formula; system; functional; remark; result
oxidation by aqueous HO₂⁻ of the Si–H bond in silicon modeled as a Si(SiH₃)F₂–H cluster; stepwise oxidative pathway, 1 M etchant, 3 added explicit waters; ωB97M-V/C-PCM//B3LYP-D4; "this method missed its lab check; the change with temperature is unreliable; probably too high, as this functional overestimates saddles with a long O-O bond"; base-10 logarithm of the per-bond Eyring rate in s⁻¹ at 80 °C and an etchant concentration of 1 mol L⁻¹ 1.4
the aqueous cleavage of the Si-N bond of SiH3-NHSiH3 (a cluster model of hydrogen-rich nitride or polysilazane) by acid hydrolysis with H3O⁺; 3 further explicit waters, etchant at 1 mol/L, associative path; ωB97M-V/C-PCM//B3LYP-D4; "this method missed its lab check; the change with temperature is unreliable; rough, as its top isn't a saddle; ωB97M-V's Si-N barriers are far below those from measured etch rates"; "base-10 logarithm of the per-bond Eyring rate in s⁻¹ at 80 °C and an etchant concentration of 1 mol L⁻¹ 6.8; base-10 logarithm of the per-bond Eyring rate in s⁻¹ at 160 °C and an etchant concentration of 1 mol L⁻¹ 6.4"
aqueous cleavage of the Si-O bond of Si(OH)-O at a bridgehead of the cage Si(OSiH2O)3SiH (a cluster model of SiO2) by water; pure water, 3 explicit water molecules added, via the associative pathway; LC-ωPBE-D3(BJ)/SMD//B3LYP-D4; "this method missed its lab check; the change with temperature is unreliable"; "log10(k_Eyring/s⁻¹) per bond at 80 °C in pure water -2.1; log10(k_Eyring/s⁻¹) per bond at 160 °C in pure water -1.2"
the aqueous oxidation of the Si-B bond of SiH2(OH)-BH3⁻ (a cluster model of boron-doped silicon) by H2O2; 3 further explicit waters, etchant at 1 mol/L, one-step oxidation; r2SCAN-D4/SMD//B3LYP-D4; "this method missed its lab check; the change with temperature is unreliable; B3LYP-D4 and ωB97M-V disagree, so the saddle may be misplaced"; base-10 logarithm of the per-bond Eyring rate in s⁻¹ at 80 °C and an etchant concentration of 1 mol L⁻¹ 0.1
cleavage of the Si-N bond in Si(NHSiH₃)₃-NH₂ (Si3N4 cluster model) by aqueous F⁻ in the presence of NH₄⁺; reactants plus 3 explicit H2O, preformed etchant complex conc. 1 M, associative mechanism; ωB97M-V/C-PCM//B3LYP-D4; "this method missed its lab check; the change with temperature is unreliable; ωB97M-V's Si-N barriers are far below those from measured etch rates"; log10(k_Eyring/s⁻¹) per bond at 80 °C with 1 mol/L pre-associated etchant 3.4
the aqueous cleavage of the Si-Si bond of SiH2(SiH3)-SiH3 (a cluster model of silicon) by two HF; 3 further explicit waters, etchant at 1 mol/L, its parts already together, direct path with no adduct; DLPNO-CCSD(T)/CBS//B3LYP-D4 plus ωB97M-V/SMD solvation; "this method missed its lab check; the change with temperature is unreliable"; log10(k_Eyring/s⁻¹) per bond at 80 °C with 1 mol/L pre-associated etchant -8.8
the aqueous cleavage of the Ge-Ge bond of Ge(GeH3)(OH)2-GeH3 (a cluster model of germanium) by NH2O⁻; 3 further explicit waters, etchant at 1 mol/L, associative path; ωB97M-V/C-PCM//B3LYP-D4; "this method missed its lab check; the change with temperature is unreliable; ωB97M-V's barriers for Ge and SiGe are far above those from measured etch rates"; base-10 logarithm of the per-bond Eyring rate in s⁻¹ at 80 °C and an etchant concentration of 1 mol L⁻¹ 2.9
Zr–O bond scission in Zr(OH)₂F-OZr(OH)₃, a molecular model of ZrO₂, via acidic hydrolysis with H₃O⁺ in water; 3 additional explicit water molecules, 1 M etchant, hydrolysis; LC-ωPBE-D3(BJ)/SMD//B3LYP-D4; "this method missed its lab check; the change with temperature is unreliable; the metal has fewer neighbors than in many solids, so may react far more easily than its film; the metal may hold too few waters; ωB97M-V's barriers on metals are below measured ones; forms with a further bridge, which can be much lower, were left out"; "base-10 logarithm of the per-bond Eyring rate in s⁻¹ at 80 °C and an etchant concentration of 1 mol L⁻¹ 3.9; base-10 logarithm of the per-bond Eyring rate in s⁻¹ at 160 °C and an etchant concentration of 1 mol L⁻¹ 5.4"
aqueous cleavage of the In-N bond of [In(OH)3-NH2]⁻ (a cluster model of InN in an alkali) by acid hydrolysis with H3O⁺; 3 additional explicit water molecules, 1 M etchant, hydrolysis; ωB97M-V/C-PCM//B3LYP-D4; "this method missed its lab check; the change with temperature is unreliable; the metal has fewer neighbors than in many solids, so may react far more easily than its film; the metal may hold too few waters; ωB97M-V's barriers on metals are below measured ones"; "base-10 logarithm of the per-bond Eyring rate in s⁻¹ at 80 °C and an etchant concentration of 1 mol L⁻¹ 5.9; base-10 logarithm of the per-bond Eyring rate in s⁻¹ at 160 °C and an etchant concentration of 1 mol L⁻¹ 7.2"
splitting of the Si–O linkage of Si(OSiH₃)₂(NH₂)-OSiH₃ (a molecular model of silicon oxynitride) by the HF₂⁻ anion in aqueous media; explicit solvation by 3 further H2O, 1 mol dm⁻³ etchant, by an associative mechanism; PBE0-D3(BJ)/SMD//B3LYP-D4; "this method missed its lab check; the change with temperature is unreliable; probably overstates the barrier, as another protonated group would leave first"; base-10 logarithm of the per-bond Eyring rate in s⁻¹ at 80 °C and an etchant concentration of 1 mol L⁻¹ 2.9
reaction of the Ga₂O₃ model cluster Ga(OH)₂(H₂O)-OGa(OH)₂(H₂O) with two molecules of HF in water that breaks the Ga–O bond; 3 additional explicit water molecules, 1 M preassociated etchant, incoming ligand binds to the metal first; ωB97M-V/C-PCM//B3LYP-D4; "this method missed its lab check; the change with temperature is unreliable; the metal has fewer neighbors than in many solids, so may react far more easily than its film; the metal may hold too few waters; ωB97M-V's barriers on metals are below measured ones; forms with a further bridge, which can be much lower, were left out"; log10(k_Eyring/s⁻¹) per bond at 80 °C with 1 mol/L pre-associated etchant 4.6
attack of HF₂⁻ in water that breaks the Si-Si dimer bond (SiH-Si) of a nine-atom Si(100) cage capped with H (a silicon cluster model); explicit solvation by 3 further H2O, 1 mol dm⁻³ etchant, by an associative mechanism; ωB97M-V/C-PCM//B3LYP-D4; "this method missed its lab check; the change with temperature is unreliable"; base-10 logarithm of the per-bond Eyring rate in s⁻¹ at 80 °C and an etchant concentration of 1 mol L⁻¹ -0.2